First-principles data

Within r2SCAN, the Fe-Rh-Al compound Fe8Rh3Al (Pm) is found to have an energy of formation of -0.27 eV/atom. Within PBE, the Zr-Pt-Pb compound ZrPtPb (F-43m) is found to have an energy of formation of -0.72 eV/atom. Within r2SCAN, Sr2CoOsO6 (strontium cobalt osmium oxide) (P-1) is found to have an energy of formation of -2.09 eV/atom. Within PBE, KAgZrSe3 (Cmcm) is found to have an energy of formation of -1.05 eV/atom. Within r2SCAN, SrPtSi (P-6m2) is found to have an energy of formation of -0.96 eV/atom. thulium oxysulfide (P-3m1) was studied in PBE, where its energy of formation equals -3.24 eV/atom. the Na-Au-Sn compound NaAuSn (Pnma) was studied in r2SCAN, where its energy of formation equals -0.39 eV/atom. Within PBE, Ta2WC (tantalum tungsten carbide) (P63/mmc) is found to have an energy of formation of -0.21 eV/atom. silicon (P6122) was studied in r2SCAN, where its energy of formation equals 0.07 eV/atom. Within r2SCAN, Cs2TlBiF6 (cesium thallium bismuth fluoride) (P-3m1) is found to have an energy of formation of -2.52 eV/atom. Within HSE06, Ti2SiO6 (C222) is found to have an energy of formation of -3.06 eV/atom. Within HSE06, Rb2K4O3 (C2/m) is found to have an energy of formation of -0.93 eV/atom. Within r2SCAN, VMnH4 (vanadium manganese hydride) (P4/mmm) is found to have an energy of formation of -0.17 eV/atom. Within PBE, Y4Cu7Be2Si7 (yttrium copper beryllium silicide) (P1) is found to have an energy of formation of -0.55 eV/atom. CmTaO4 (P2/c) was studied in r2SCAN, where its energy of formation equals -3.42 eV/atom. Within PBE, boron trioxide (R-3c) is found to have an energy of formation of -1.53 eV/atom. In experiments on B2O3 (α (hexagonal), P3121), the formation enthalpy is -1272.8 kJ/mol (single crystal).